Computed values

Q: What does N12 give for Pd2Pt2Ni4Si3Ge (space group Pm) (remark: doubtful: it includes the strain energy of another functional's geometry)?
A: The energy of mixing from PdPtNi2Ge2 and PdPtNi2Si2 in the P21/m structure is 1.844 meV/atom.

Task: estimate the r²SCAN result for CaAgSb (space group #62) (remark: doubtful: it includes the strain energy of another functional's geometry).
Answer: energy of formation -0.79 eV per atom

Q: What does BEEF-vdW give for Ti₂Pd₅Cu (space group #139)?
A: The calculated band gap is 0.00 eV.

Task: estimate the LDA result for the (100) surface of V2Al3 (space group P4/m) (9.0 Å film).
Answer: density of states within about 0.2 eV of the Fermi level 0.794 states/eV per atom

Q: What does r2SCAN+D3(BJ)-ATM give for a neutral K vacancy in K3TeH (space group Pm-3m) (40-atom cell, from the pure elements)?
A: The defect formation energy is 2.86 eV.

Q: What does r²SCAN give for LaCu₄Si₂ (space group #10)?
A: The volume is 15.5 Å³ per atom.

Task: estimate the WC result for substitutional C on the N site (next to 3 Nb, 1 Ta and 2 Zr) in ordered ZrTa₀.₂₅Nb₀.₇₅N₂ (space group #38) (substituted fraction x = 1/16).
Answer: density of states within about 0.4 eV of the Fermi level 0.402 states/eV per atom

Task: estimate the r²SCAN result for a neutral Hf-site vacancy in HfVMn₄ (space group #216) (24-site supercell) (remark: doubtful).
Answer: mean outward shift of the defect site's first shell of neighbours -0.062 Å and largest shift of a host atom 0.076 Å

Q: What does HSE give for substitutional Al on the Zn site (9-fold site) in Pt₂Zn₃Ge₂ (space group #194) (substituted fraction x = 1/18)?
A: The substitution energy is -0.66 eV.

Q: What does r²SCAN give for a neutral Sb-site vacancy (site 2 of 3) in ordered InP₀.₅Sb₀.₅ (space group #156) (36-site supercell)?
A: The calculated gap between filled and empty levels is 0.000 eV.

Q: What does GGA-PBEsol give for substitutional Zn on the Au site (12-fold site) in Au₇Cu₂ (space group #189) (substituted fraction x = 1/21)?
A: The substitution energy is -0.60 eV.

Q: What does r²SCAN give for substitutional O on the N site (site 1 of 2) in Mn₂N (dimanganese nitride) (space group #162) (substituted fraction x = 1/9)?
A: The substitution energy is -0.69 eV.

Q: What does SOGGA give for Cu₇Al₆ (space group #166) (remark: doubtful: it includes the strain energy of another functional's geometry)?
A: The energy of formation is -0.16 eV per atom.

Task: estimate the AM05 result for Y3Ga2SnGe (space group Cm) (remark: doubtful: it includes the strain energy of another functional's geometry).
Answer: energy of formation -0.76 eV per atom

Q: What does LDA give for Ti₂NiAs (001) (space group #11) (13.1 Å thick) (remark: doubtful: it includes the strain energy of another functional's geometry)?
A: The surface energy is 2.03 J/m².

Q: What does PET-MAD-S 1.6 (machine-learned potential) give for Zr₃Pt₃Zn₂Ga (space group #38)?
A: The shear modulus (Hill average) is 56.09 GPa, the Young's modulus (Hill average) is 150.0 GPa, the highest zone-centre vibration of the computed cell is 228.4 cm⁻¹, the Poisson's ratio (Hill average) is 0.337, the longitudinal speed of sound in a polycrystal is 4.510 km/s and the transverse speed of sound in a polycrystal is 2.235 km/s.